Simulation summary

[MACE-MPA-0 (machine-learned potential)] CoAg₂Cu₃(11-20) (P-3m1, trigonal), 8.0-Å-thick slab: surface energy per unit area = 0.99 J m-2
[r2SCAN] ZrTi₂V₂N₅(1 1 0) (I4/mmm, tetragonal), 4.2-Å-thick slab: surface energy per unit area = 1.29 J m-2
[vdW-DF3-opt1] Nb₅CuO₆ (P4/mmm, tetragonal), pair in the far arrangement: density of electronic states g(E) within roughly 0.4 eV on either side of the Fermi level = 0.327 states/eV per atom
[PBEsol] Pt₃Ni₂CuAl₆ (P2/m, monoclinic): lattice parameter along the a axis = 5.828 Å, lattice constant b = 3.134 Å, lattice constant c = 9.221 Å
[HSE06] TiS (P63/mmc), Br substituting for S, 1 in 18: substitution energy = 2.48 eV
[r2SCAN] NaAuSe₂ (P2₁/c, monoclinic), neutral Au-site vacancy, 32-atom host supercell: mean outward relaxation of the nearest neighbours around the defect = -0.395 Å, maximum displacement of a host atom from its unrelaxed position = 0.903 Å
[r²SCAN+D4] Al₅BN₃As₃ (P3m1, trigonal), neutral Al-site vacancy (site 5 of 5), 48-atom cell, chemical potentials of the pure elements (remark: doubtful: it includes the strain energy of another functional's geometry): energy of formation = 0.13 eV
[WC] Ag₂Al(1 0 0) (P4/nmm, tetragonal), 8.6-Å-thick slab: density of electronic states g(E) within roughly 0.2 eV on either side of the Fermi level = 0.340 states/eV per atom
[PBEsol] Fe₅GaAl₂ (I4/mmm, tetragonal), neutral Al on the Ga site, 32-atom host supercell: density of electronic states g(E) within roughly 0.4 eV on either side of the Fermi level = 1.017 states/eV per atom, spin polarization near EF = -28.26 %, net magnetic moment of the simulation cell (spin only) = 18.3 μ_B, largest on-site spin moment = 2.202 μ_B
[vdW-DF-C09] ordered Sn₀.₂₅Si₀.₂₅Ge₀.₅ (P-4m2, tetragonal), neutral Ge on the Si site, 32-atom cell, chemical potentials of the pure elements (remark: doubtful: it includes the strain energy of another functional's geometry): energy of formation = -0.07 eV
[HISS] CaRh₂GaSi (P4/nmm, tetragonal): density of electronic states g(E) within roughly 0.4 eV on either side of the Fermi level = 0.259 states/eV per atom
[PET-OMat-S (machine-learned potential)] Ba₂CaMgN₈ (C2, monoclinic) (remark: doubtful: the cell and its end members may not have kept one structure): alloy formation enthalpy from the C2 parent compounds BaCaN₄ and BaMgN₄ = 25.35 meV atom⁻¹
[r2SCAN] Ti4InBiN2 (P-6m2), B substituting for N, 1 in 8: substitution energy = 2.04 eV
[HSE06] Fe₅Si (Cmmm, orthorhombic) (remark: doubtful: it includes the strain energy of another functional's geometry): formation energy per atom = 0.01 eV/atom
[r2SCAN] beta-WB (Cmcm, orthorhombic), Al dopant on a B site, 1 out of 14: substitution energy = 2.88 eV
[PBEsol+U] SrTa4O11 (P6322), Mn substituting for Ta (site 2 of 2), 1 in 8: net magnetic moment of the simulation cell (spin only) = 2 μ_B, largest on-site spin moment = 2.551 μ_B